Calculated properties

| formula | space group | system | method | remark | overall reaction energy per removed atom [eV] |
|---|---|---|---|---|---|
| GaF3 bulk phase | R-3c | etch reaction GaF3(s) + Hacac(g) → GaF2(acac)(g) + HF(g) | HSE06-D3(BJ)//r²SCAN+rVV10 | only r2SCAN+rVV10 has a lab check's verdict | 1.46 |